Calculated properties

orthorhombic CrTi2HfN4 (space group Pmmm), -2% biaxial strain in the (001) plane | MACE-MPA-0 (machine-learned potential) | total energy per atom referenced to zero strain: 10.09 meV per atom | average in-plane stress (σ_xx + σ_yy)/2 (tensile > 0): -8.509 GPa
trigonal ordered Ge0.5Si0.5C (space group P3m1), -1% biaxial strain in the (0001) plane | GGA-PBEsol | total energy per atom referenced to zero strain: 3.980 meV per atom | average in-plane stress (σ_xx + σ_yy)/2 (tensile > 0): -5.621 GPa